{"compound": "platinum ditelluride", "space_group": "#164", "system": "point defect Ge_Pt, sublattice concentration 1/9", "method": "PBEsol", "substitution energy [eV]": 1.06}
{"compound": "ordered Hf0.375Zr0.625N", "space_group": "#166", "system": "point defect Bi_Zr (site 3 of 3), sublattice concentration 1/10", "method": "SOGGA", "remark": "doubtful: it includes the strain energy of another functional's geometry", "substitution energy [eV]": 7.33}